{"compound": "InAs", "system": "Bi substitutional on As, N_defect = 1E+20 cm-3, zero defect charge", "method": "HSE06 (partly with r²SCAN force constants) + T-matrix and Boltzmann transport", "remark": "the same calculation in r2SCAN missed its lab check", "suppression of the phonon thermal conductivity at 300 K [%]": 45, "added lattice thermal resistivity Δ(1/κL) at 300 K [m K/kW]": 31}
{"compound": "amorphous In-Ga-Zn-O (In:Ga:Zn = 1:1:4)", "system": "O atom (bonded to 1 Ga and 3 Zn; 2.72 Å from the defect) at an O vacancy with one H 3.8 Å away (charge -1; as H on metal; the missing O was bonded to 1 In, 1 Ga and 2 Zn; the metals nearest to the vacant site are Zn at 1.6 Å, In at 1.6 Å, Zn at 2.1 Å, Zn at 2.4 Å and Ga at 2.9 Å)", "method": "r2SCAN meta-GGA", "remark": "not checked against measurements; a learned potential made the glass; it may ionize in a larger cell; metals trap two of the electrons, and in HSE06 such forms are almost never as stable as charge +1; without the cell's charged background, about 0.2 eV higher per unit of positive charge; with the core hole its sign may differ", "initial-state ΔBE(O 1s) vs. the O mean in the defect-free film [eV]": 0.65, "initial-state O 1s core-level binding energy shift relative to the same atom in the defect-free structure [eV]": -0.03}
{"compound": "rutile TiO2", "space_group": "P42/mnm", "system": "Mg on Ti's site next to Mg on Ti's site, charge -1, spin 1/2, about C1 symmetry, nucleus: Ti with 6 O at 1.80 to 2.16 Å, 2.16 Å from the atom with the most spin", "method": "r²SCAN on HSE06 geometries", "remark": "this charge is never the stable one; in a test radical the isotropic part was over 25% off the all-electron value", "⁴⁷Ti Fermi contact term a_iso [MHz]": 2.00, "axial component of the ⁴⁷Ti hyperfine tensor, (A∥ − a_iso)/2 [MHz]": -0.05}
{"compound": "reaction MoH2Cp2* → MoH2(cyclo[CCHCHCHCH])(Cp)* + H* on Mo(321) precovered with 10.8 O per nm²", "system": "slab cell with a surface area of 1.67 nm²", "method": "r²SCAN+rVV10//rev-vdW-DF2", "remark": "the same calculation in rev-vdW-DF2 missed its lab check on clean surfaces' barriers; the barrier may be too low, as DFT didn't follow the whole path; the path may rise further; only an estimate, as no saddle converged", "apparent activation energy relative to the gas-phase reactant [eV]": -1.41}